With LDA, we obtain for MnB2 in P6/mmm (+2.4% [0001] uniaxial strain) a net spin moment of 0.00 μB/atom. Measurements on unstrained MnB2 (AlB2 type, P6/mmm) find a saturation moment per atom of 0.0833 μB (bulk magnetic measurements).
With PBEsol+U, we obtain for ZnCoO2 in Pmmm a net spin moment of 0.00 μB/atom.
With r2SCAN, we obtain for Hf3TiFe8 in R3m (-0.75% (10-10) biaxial strain) (remark: doubtful) a net spin moment of 1.20 μB/atom.
Calculations on EuGe3 in P6_3/mmc with PBEsol yield a net spin moment of 1.68 μB/atom.
Calculations on Sr3CoZnO6 in R-3c (spins alternating (0001) planes) with r2SCAN yield a net spin moment of 0.00 μB/atom.
With LAK, we obtain for CoP2O6 in P-31m (at the lattice parameters of CoAs2O6) a net spin moment of 0.33 μB/atom.
With r2SCAN, we obtain for Ba2NiP2 in I4/mmm (pressurized to 1 GPa) a net spin moment of 0.39 μB/atom.
Calculations on VRuCoAg in Pmmm with PBEsol (remark: doubtful) yield a net spin moment of 0.21 μB/atom.